Simulation summary

1. SnTe [Pnma]: r²SCAN+rVV10 magnetic moment 0.00 μB per atom
2. olivine-type Er2ZnS4: DFT-r2SCAN (remark: 4f moments left out) magnetic moment 0.00 μB per atom
3. CdIn4Sb4Se [R3m, No. 160]: HSE06+D3 magnetic moment 0.00 μB per atom
4. LiCr3O8 [C2/m, No. 12]: DFT-HSE06 magnetic moment 0.00 μB per atom